Calculated properties

DFT (r2SCAN) predicts that ordered PbSnS0.5Te1.25Se0.25 (P2/m) has an energy of mixing from Pb2Sn2SSe3 and Pb2Sn2STe3 in the R-3m structure of 6.677 meV/atom.